Computed values

Within LC-ωPBE-D3(BJ)/SMD//B3LYP-D4 with no outer waters and a literature proton hydration energy, the aqueous half-reaction [MoF5(OH)]⁻ + e⁻ ⇌ [MoF5(OH)]²⁻ (remark: the same calculation in ωB97M-V/SMD missed its lab check; the method's mean absolute error on like measurements is 0.44 V) is found to have a standard reduction potential vs SHE of 0.26 V.
Within r2SCAN+rVV10//rev-vdW-DF2, cyclo[CH2CH2CH2CH2CH2CH2CHCH] adsorbed on Si-terminated IrSi(011) (axes b < a < c) (remark: the same calculation in rev-vdW-DF2 missed its lab check) is found to have an adsorption energy (negative if bound) of -1.71 eV and a formation energy (against CH4(g) and H2(g)) of 6.02 eV.
a single HfSe₂ sheet placed on a single polar sheet of CuInP₂Se₆ (√3×√3 on 1×1 cells, rotated by 30°, the polar layer strained to fit, as the polar layer's dipole switches from away from HfSe2 to toward it) was studied in HSE06-D3(BJ) on r2SCAN+rVV10 geometries (remark: not checked against measurements; probably too large, from the D3 term), where its change in energy equals -2.41 meV/Å².
Within HSE06 on r2SCAN geometries, an In atom (bonded to 5 O; to 6 O without the defect; 2.62 Å from the defect) at interstitial H (charge -1; as a hydroxyl; nearest metals Zn at 2.4 Å, In at 2.5 Å, In at 2.6 Å, In at 2.9 Å and In at 3.1 Å) in amorphous In-Ga-Zn oxide (In:Ga:Zn = 5:1:3) (remark: such values missed their lab check, which had only other elements; a learned potential made the glass; it may ionize in a larger cell; metals trap two of the electrons, and in HSE06 such forms are almost never as stable as charge +1; includes a lasting rearrangement of the glass) is found to have a quadrupole coupling C_Q of ¹¹⁵In of 144 MHz.
Within LDA, rutile TiO2 ((110) film clamped to the lattice of SnO2, space group Ima2) (remark: not checked against measurements) is found to have a strain energy relative to the stress-free cell of 325.3 meV per formula unit, a mean in-plane stress (positive if tensile) of 19.1 GPa, a strain imposed on the film's plane through the basal lattice constant (positive if tensile) of 3.80 % and a strain imposed on the film's plane through lattice constant c (positive if tensile) of 9.34 %.
Within DD-PBE0 on HSE06 geometries, Si on Hf's site in HfO2 (Pca21) (charge -1, spin 1/2, about C1 symmetry, nucleus: O with 1 Si at 1.68 Å and 2 Hf at 2.17 to 2.22 Å, 1.68 Å from the atom with the most spin) (remark: the electron may be partly the host's own; the sign means little, as η is near 1) is found to have a quadrupole coupling eQVzz/h of ¹⁷O of 3.23 MHz.
A Ga atom (neighbours O at 1.83, 1.85, 1.88 and 1.93 Å; nearest metal Zn at 3.10 Å; 2.61 Å from the defect) at interstitial H (charge 0; as H on metal; nearest metals Zn at 1.7 Å, Zn at 1.8 Å, Ga at 2.6 Å, Ga at 3.3 Å and Zn at 3.3 Å) in reduced-density amorphous InGaZnO₄ (ρ = 5.53 g cm⁻³) was studied in LAK on r2SCAN geometries (remark: a learned potential made the glass; the isotropic part lacks core polarization; this form is never the stable one in HSE06), where its isotropic ⁶⁹Ga hyperfine coupling equals -25.9 MHz, its principal ⁶⁹Ga hyperfine value (smallest in size) equals -24.7 MHz, its principal ⁶⁹Ga hyperfine value (middle in size) equals -25.9 MHz and its principal ⁶⁹Ga hyperfine value (largest in size) equals -27.0 MHz.
A surface Co atom (bonded to 6 Si, and to Cl and Ta of the adsorbate; 0.5 Å below the adsorbate-free surface's top heavy atom) beside reacted TaCl5 (split into Cl3Ta (on Co and Si), Cl (on Si) and Cl (on Co and Si)) on bare CoSi2(111), ending in a Si-Co-Si trilayer (coverage 0.91 per nm²) was studied in RPBE ΔSCF on r2SCAN+rVV10 geometries (remark: its lab check passed, but had no case like this; other products may be lower), where its core-level Co 2p3/2 binding-energy shift (relative to the substrate's own line) equals -0.29 eV.